* a free-standing (100) film of 6 cation layers cut from polar orthorhombic (Pca21) Hf0.5Zr0.5O2, polar axis c, Hf and Zr in alternate planes, 1×2 cell, bare, doped with 1 Y for Hf and 1 interstitial H per 51 Å² cell, dopants in the middle layers: r²SCAN+rVV10 (remark: not checked against measurements; the doped film is only metastable) effective coordination number averaged over Y sites 6.7, average Y bond length 2.274 Å, ⟨q_Bader⟩ of Y 2.25 e, shortest yttrium–hydrogen distance 2.59 Å, mean change in the vectors of bonds distant from the dopant sites 0.05 Å